When Ti-doped polar orthorhombic HfO₂ (Pca2₁) with Ti on 12.5% of cation sites (unstressed, one Hf₂₈Ti₄O₆₄ special quasi-random structure, single-domain, long axis labelled 1, positive 3 along the polarization relative to the fluorite parent phase) is calculated with r2SCAN+rVV10 (remark: not checked against measurements), the piezoelectric modulus d31 is -7.7 pm/V, the piezoelectric modulus d32 is -2.1 pm/V, the piezoelectric modulus d15 is -6.0 pm/V and the piezoelectric modulus d24 is 7.3 pm/V.
We ran LDA on orthorhombic Pca2_1 Hf₀.₅Zr₀.₅O₂ with La and Si on 12.5% and 6.25% of the cation sites and compensating V_O on 3.12% of the O sites (unstressed, one Hf₁₃Zr₁₃La₄Si₂O₆₂ special quasi-random structure, single-domain, long axis labelled 1, positive 3 along the polarization relative to the fluorite parent phase) (remark: not checked against measurements) and found that its piezoelectric modulus d31 is 1.6 pm/V, its piezoelectric modulus d32 is -5.3 pm/V, its piezoelectric modulus d15 is 10.7 pm/V and its piezoelectric modulus d24 is 16.1 pm/V.
We ran LDA on w-Zn₀.₆₇Mg₀.₃₃O with 4.17% Sn and 4.17% compensating vacancies on the cation sublattice (zero pressure, one Zn₂₈Mg₁₆Sn₂O₄₈ SQS, single-domain state) (remark: the same calculation in r2SCAN+rVV10 missed its lab check) and found that its piezoelectric modulus d31 is -13.6 pm/V and its piezoelectric modulus d15 is -9.1 pm/V.
When wurtzite AlN with Sc on 50% of the cation sites, with the dopants filling whole columns along c (stress-free, Al24Sc24N48 cell, single domain) is calculated with LDA (remark: uncertain, as one strain is very soft), the piezoelectric modulus d31 is -58.6 pm/V and the piezoelectric modulus d15 is -0.7 pm/V.
When Ce-doped polar orthorhombic Hf₀.₅Zr₀.₅O₂ (Pca2₁) with Ce on 25% of cation sites (unstressed, one Hf₁₂Zr₁₂Ce₈O₆₄ special quasi-random structure, single-domain, long axis labelled 1, positive 3 along the polarization relative to the fluorite parent phase) is calculated with LDA (remark: not checked against measurements; the polar phase is strongly distorted), the piezoelectric modulus d31 is 3.6 pm/V, the piezoelectric modulus d32 is -1.2 pm/V, the piezoelectric modulus d15 is 2.2 pm/V and the piezoelectric modulus d24 is 12.5 pm/V.
When the polar Pca2₁ phase of Hf₀.₅Zr₀.₅O₂ with 12.5 cat.% Er and compensating vacancies on 3.12% of O sites (unstressed, one Hf₁₄Zr₁₄Er₄O₆₂ special quasi-random structure, single-domain, long axis labelled 1, positive 3 along the polarization relative to the fluorite parent phase) is calculated with r2SCAN+rVV10 (remark: not checked against measurements), the piezoelectric modulus d31 is 2.6 pm/V, the piezoelectric modulus d32 is -3.5 pm/V, the piezoelectric modulus d15 is 3.8 pm/V and the piezoelectric modulus d24 is 10.2 pm/V.
We ran r2SCAN+rVV10 on the polar Pca2₁ phase of Hf₀.₅Zr₀.₅O₂ with 12.5 cat.% Sm and compensating vacancies on 3.12% of O sites (unstressed, one Hf₁₄Zr₁₄Sm₄O₆₂ special quasi-random structure, single-domain, long axis labelled 1, positive 3 along the polarization relative to the fluorite parent phase) (remark: not checked against measurements; the polar phase is strongly distorted) and found that its piezoelectric modulus d31 is 0.8 pm/V, its piezoelectric modulus d32 is -1.6 pm/V, its piezoelectric modulus d15 is 3.9 pm/V and its piezoelectric modulus d24 is 11.7 pm/V.
We ran PBEsol on polar orthorhombic (Pca21) ZrO2 with Sc on 12.5% of the cation sites and compensating vacancies on 3.12% of the O sites (stress-free, one quasi-random Zr28Sc4O62 cell, single domain, axis 1 the long one and 3 along the polarization as counted from fluorite) (remark: not checked against measurements) and found that its piezoelectric modulus d31 is 10.9 pm/V, its piezoelectric modulus d32 is -7.7 pm/V, its piezoelectric modulus d15 is 2.0 pm/V and its piezoelectric modulus d24 is 18.4 pm/V.
When wurtzite Zn0.67Mg0.33O with Sc on 4.17% of the cation sites and compensating vacancies on 2.08% of the cation sites (stress-free, one quasi-random Zn29Mg16Sc2O48 cell, single domain) is calculated with r2SCAN (remark: the same calculation in r2SCAN+rVV10 missed its lab check), the piezoelectric modulus d31 is -9.4 pm/V and the piezoelectric modulus d15 is -9.0 pm/V.
We ran LDA on polar orthorhombic (Pca21) ZrO2 with La on 12.5% of the cation sites and compensating vacancies on 3.12% of the O sites, with the dopants filling adjacent cation planes in turn, normal to the polar phase's b axis (stress-free, Zr28La4O62 cell, single domain, axis 1 the long one and 3 along the polarization as counted from fluorite) (remark: not checked against measurements; linear only in small strains) and found that its piezoelectric modulus d31 is 15.2 pm/V, its piezoelectric modulus d32 is -10.6 pm/V, its piezoelectric modulus d15 is -8.7 pm/V and its piezoelectric modulus d24 is 8.6 pm/V.
When the polar o-phase of HfO₂ (space group Pca2_1) doped with Mo at 12.5% of cation sites and charge-balanced by vacancies on 6.25% of cation sites (unstressed, one Hf₂₆Mo₄O₆₄ special quasi-random structure, single-domain, long axis labelled 1, positive 3 along the polarization relative to the fluorite parent phase) is calculated with HSE06 (remark: not checked against measurements; uncertain, as one strain is very soft), the piezoelectric modulus d31 is -10.9 pm/V, the piezoelectric modulus d32 is -0.9 pm/V, the piezoelectric modulus d15 is -13.5 pm/V and the piezoelectric modulus d24 is 7.9 pm/V.
We ran PBEsol on the polar Pca2₁ phase of HfO₂ with 9.38 cat.% Mg and compensating vacancies on 4.69% of O sites (unstressed, one Hf₂₉Mg₃O₆₁ special quasi-random structure, single-domain, long axis labelled 1, positive 3 along the polarization relative to the fluorite parent phase) (remark: not checked against measurements; uncertain, as one strain is very soft) and found that its piezoelectric modulus d31 is 2.8 pm/V, its piezoelectric modulus d32 is -2.8 pm/V, its piezoelectric modulus d15 is 4.3 pm/V and its piezoelectric modulus d24 is 16.9 pm/V.
When wurtzite AlN with Sc on 41.7% of the cation sites (stress-free, one quasi-random Al28Sc20N48 cell, single domain) is calculated with PBEsol (remark: uncertain, as one strain is very soft), the piezoelectric modulus d31 is -23.0 pm/V and the piezoelectric modulus d15 is -2.0 pm/V.
When Sb-doped wurtzite GaN with Sb on 4.17% of cation sites (zero pressure, one Ga₄₆Sb₂N₄₈ SQS, single-domain state) is calculated with LDA (remark: the same calculation in r2SCAN+rVV10 missed its lab check), the piezoelectric modulus d31 is -1.1 pm/V and the piezoelectric modulus d15 is -3.0 pm/V.
When wurtzite AlN with Ca on 16.7% of the cation sites and Si on 16.7% of the cation sites (stress-free, one quasi-random Al32Ca8Si8N48 cell, single domain) is calculated with PBEsol (remark: the same calculation in r2SCAN+rVV10 missed its lab check), the piezoelectric modulus d31 is -3.0 pm/V and the piezoelectric modulus d15 is -4.5 pm/V.
When orthorhombic Pca2_1 Hf₀.₅Zr₀.₅O₂ with Al and Gd on 6.25% and 6.25% of the cation sites and compensating V_O on 3.12% of the O sites (unstressed, one Hf₁₄Zr₁₄Al₂Gd₂O₆₂ special quasi-random structure, single-domain, long axis labelled 1, positive 3 along the polarization relative to the fluorite parent phase) is calculated with PBEsol (remark: not checked against measurements; uncertain, as one strain is very soft), the piezoelectric modulus d31 is 1.7 pm/V, the piezoelectric modulus d32 is -2.6 pm/V, the piezoelectric modulus d15 is -4.4 pm/V and the piezoelectric modulus d24 is 22.1 pm/V.
We ran r2SCAN on the polar Pca2₁ phase of Hf₀.₅Zr₀.₅O₂ with 12.5 cat.% Yb and compensating vacancies on 3.12% of O sites (unstressed, one Hf₁₄Zr₁₄Yb₄O₆₂ special quasi-random structure, single-domain, long axis labelled 1, positive 3 along the polarization relative to the fluorite parent phase) (remark: not checked against measurements) and found that its piezoelectric modulus d31 is 1.5 pm/V, its piezoelectric modulus d32 is -3.2 pm/V, its piezoelectric modulus d15 is 3.0 pm/V and its piezoelectric modulus d24 is 9.9 pm/V.
When the polar o-phase of Hf₀.₅Zr₀.₅O₂ (space group Pca2_1) doped with W at 12.5% of cation sites and charge-balanced by vacancies on 6.25% of cation sites (unstressed, one Zr₁₄Hf₁₂W₄O₆₄ special quasi-random structure, single-domain, long axis labelled 1, positive 3 along the polarization relative to the fluorite parent phase) is calculated with PBEsol (remark: not checked against measurements; the polar phase is strongly distorted; uncertain, as one strain is very soft), the piezoelectric modulus d31 is -6.4 pm/V, the piezoelectric modulus d32 is 0.3 pm/V, the piezoelectric modulus d15 is -6.8 pm/V and the piezoelectric modulus d24 is 3.9 pm/V.
We ran PBEsol on the polar Pca2₁ phase of ZrO₂ with 18.8 cat.% Tm and compensating vacancies on 4.69% of O sites (unstressed, one Zr₂₆Tm₆O₆₁ special quasi-random structure, single-domain, long axis labelled 1, positive 3 along the polarization relative to the fluorite parent phase) (remark: not checked against measurements; the polar phase is strongly distorted) and found that its piezoelectric modulus d31 is 4.1 pm/V, its piezoelectric modulus d32 is -3.5 pm/V, its piezoelectric modulus d15 is 4.0 pm/V and its piezoelectric modulus d24 is 9.8 pm/V.
When the polar Pca2₁ phase of ZrO₂ with 12.5 cat.% Tm and compensating vacancies on 3.12% of O sites (unstressed, one Zr₂₈Tm₄O₆₂ special quasi-random structure, single-domain, long axis labelled 1, positive 3 along the polarization relative to the fluorite parent phase) is calculated with HSE06 (remark: not checked against measurements; the polar phase is strongly distorted), the piezoelectric modulus d31 is 1.1 pm/V, the piezoelectric modulus d32 is -1.7 pm/V, the piezoelectric modulus d15 is 7.0 pm/V and the piezoelectric modulus d24 is 16.7 pm/V.
We ran HSE06 on wurtzite Al0.67Sc0.33N with Be on 8.33% of the cation sites and O on 8.33% of the anion sites (stress-free, one quasi-random Al28Sc16Be4N44O4 cell, single domain) (remark: the same calculation in r2SCAN+rVV10 missed its lab check; uncertain, as one strain is very soft) and found that its piezoelectric modulus d31 is -7.7 pm/V and its piezoelectric modulus d15 is -2.0 pm/V.
When ZrO₂:(La,Ta) in the polar Pca2₁ phase, on 12.5% and 12.5% of cation sites respectively (unstressed, one Zr₂₄La₄Ta₄O₆₄ special quasi-random structure, single-domain, long axis labelled 1, positive 3 along the polarization relative to the fluorite parent phase) is calculated with LDA (remark: not checked against measurements; uncertain, as one strain is very soft), the piezoelectric modulus d31 is -4.3 pm/V, the piezoelectric modulus d32 is -2.2 pm/V, the piezoelectric modulus d15 is -1.9 pm/V and the piezoelectric modulus d24 is 17.3 pm/V.
When polar orthorhombic (Pca21) ZrO2 with Y on 6.25% of the cation sites, Si on 3.12% of the cation sites and compensating vacancies on 1.56% of the O sites (stress-free, one quasi-random Zr29Y2SiO63 cell, single domain, axis 1 the long one and 3 along the polarization as counted from fluorite) is calculated with PBEsol (remark: not checked against measurements), the piezoelectric modulus d31 is 0.6 pm/V, the piezoelectric modulus d32 is -3.0 pm/V, the piezoelectric modulus d15 is 2.8 pm/V and the piezoelectric modulus d24 is 14.8 pm/V.
When polar orthorhombic (Pca21) ZrO2 with Al on 6.25% of the cation sites and compensating vacancies on 1.56% of the O sites (stress-free, one quasi-random Zr30Al2O63 cell, single domain, axis 1 the long one and 3 along the polarization as counted from fluorite) is calculated with HSE06 (remark: not checked against measurements), the piezoelectric modulus d31 is -2.8 pm/V, the piezoelectric modulus d32 is -3.3 pm/V, the piezoelectric modulus d15 is -3.7 pm/V and the piezoelectric modulus d24 is 13.6 pm/V.